Calculated properties

Within DFT (r2SCAN), LiPt2Al (I4/mmm) is found to have an EFG tensor eigenvalue Vzz for Pt of 16.5 ×10²¹ V/m² and a (Vxx − Vyy)/Vzz at the Pt site of 0.00.

CrIrP (No. 62) was studied in DFT (r2SCAN), where its EFG tensor eigenvalue Vzz for Ir equals -9.45 ×10²¹ V/m² and its (Vxx − Vyy)/Vzz at the Ir site equals 0.86.

AuSb2Xe2F12 (No. 2) was studied in r2SCAN+rVV10, where its EFG tensor eigenvalue Vzz for Au equals -15.0 ×10²¹ V/m², its (Vxx − Vyy)/Vzz at the Au site equals 0.80, its modulus of the gold nuclear quadrupole coupling e²Qq/h equals 198 MHz and its maximum gold nuclear quadrupole resonance (NQR) frequency equals 109 MHz.

YMg2Au2Ga2 (No. 166) was studied in DFT (r2SCAN), where its EFG tensor eigenvalue Vzz for Au equals 11.6 ×10²¹ V/m², its (Vxx − Vyy)/Vzz at the Au site equals 0.00, its modulus of the gold nuclear quadrupole coupling e²Qq/h equals 154 MHz and its maximum gold nuclear quadrupole resonance (NQR) frequency equals 76.9 MHz.

Within r2SCAN+rVV10, BaCoGa (P4/nmm) is found to have an EFG tensor eigenvalue Vzz for Ba of -4.28 ×10²¹ V/m², a (Vxx − Vyy)/Vzz at the Ba site of 0.02, a modulus of the barium nuclear quadrupole coupling e²Qq/h of 24.4 MHz, a maximum barium nuclear quadrupole resonance (NQR) frequency of 12.2 MHz, an EFG tensor eigenvalue Vzz for Co of 3.91 ×10²¹ V/m² and a (Vxx − Vyy)/Vzz at the Co site of 0.00.

IrNb3S6 (No. 182) was studied in DFT (r2SCAN), where its EFG tensor eigenvalue Vzz for Ir equals -4.94 ×10²¹ V/m², its (Vxx − Vyy)/Vzz at the Ir site equals 0.00, its modulus of the iridium nuclear quadrupole coupling e²Qq/h equals 97.4 MHz and its maximum iridium nuclear quadrupole resonance (NQR) frequency equals 48.7 MHz.

Within r2SCAN+rVV10, TlHgBr3 (No. 11) is found to have an EFG tensor eigenvalue Vzz for Hg of -37.4 ×10²¹ V/m², a (Vxx − Vyy)/Vzz at the Hg site of 0.18, a modulus of the mercury nuclear quadrupole coupling e²Qq/h of 350 MHz and a maximum mercury nuclear quadrupole resonance (NQR) frequency of 176 MHz.

Ca2AuIn8 (No. 123) was studied in DFT (r2SCAN), where its EFG tensor eigenvalue Vzz for Au equals 1.52 ×10²¹ V/m², its (Vxx − Vyy)/Vzz at the Au site equals 0.00, its modulus of the gold nuclear quadrupole coupling e²Qq/h equals 20.1 MHz and its maximum gold nuclear quadrupole resonance (NQR) frequency equals 10.0 MHz.

HgGeI4 (C2/m) was studied in r2SCAN+rVV10, where its EFG tensor eigenvalue Vzz for Hg equals 1.51 ×10²¹ V/m², its (Vxx − Vyy)/Vzz at the Hg site equals 0.38, its modulus of the mercury nuclear quadrupole coupling e²Qq/h equals 14.2 MHz and its maximum mercury nuclear quadrupole resonance (NQR) frequency equals 7.25 MHz.

Within r2SCAN+rVV10, HgCdGeSe4 (No. 82) is found to have an EFG tensor eigenvalue Vzz for Hg of 8.19 ×10²¹ V/m², a (Vxx − Vyy)/Vzz at the Hg site of 0.00, a modulus of the mercury nuclear quadrupole coupling e²Qq/h of 76.6 MHz and a maximum mercury nuclear quadrupole resonance (NQR) frequency of 38.3 MHz.

Within DFT (r2SCAN), Ta2NiIr (No. 139) is found to have an EFG tensor eigenvalue Vzz for Ir of -14.6 ×10²¹ V/m², a (Vxx − Vyy)/Vzz at the Ir site of 0.00, a modulus of the iridium nuclear quadrupole coupling e²Qq/h of 288 MHz and a maximum iridium nuclear quadrupole resonance (NQR) frequency of 144 MHz.

Y2IrSn4 (No. 38) was studied in DFT (r2SCAN), where its EFG tensor eigenvalue Vzz for Ir equals 4.34 ×10²¹ V/m², its (Vxx − Vyy)/Vzz at the Ir site equals 0.65, its modulus of the iridium nuclear quadrupole coupling e²Qq/h equals 85.6 MHz and its maximum iridium nuclear quadrupole resonance (NQR) frequency equals 45.7 MHz.

CaIr4Bi12 (No. 204) was studied in r2SCAN+rVV10, where its EFG tensor eigenvalue Vzz for Ir equals 1.08 ×10²¹ V/m², its (Vxx − Vyy)/Vzz at the Ir site equals 0.00, its modulus of the iridium nuclear quadrupole coupling e²Qq/h equals 21.3 MHz and its maximum iridium nuclear quadrupole resonance (NQR) frequency equals 10.6 MHz.

BaAu2SbSe4 (No. 23) was studied in r2SCAN+rVV10, where its EFG tensor eigenvalue Vzz for Au equals -39.2 ×10²¹ V/m² and its (Vxx − Vyy)/Vzz at the Au site equals 0.12.

Rb3K3HgBr8 (No. 166) was studied in r2SCAN+rVV10, where its EFG tensor eigenvalue Vzz for Hg equals 0.86 ×10²¹ V/m², its (Vxx − Vyy)/Vzz at the Hg site equals 0.00, its modulus of the mercury nuclear quadrupole coupling e²Qq/h equals 8.00 MHz and its maximum mercury nuclear quadrupole resonance (NQR) frequency equals 4.00 MHz.

SrAu2In5 (No. 71) was studied in DFT (r2SCAN), where its EFG tensor eigenvalue Vzz for Au equals -7.85 ×10²¹ V/m² and its (Vxx − Vyy)/Vzz at the Au site equals 0.71.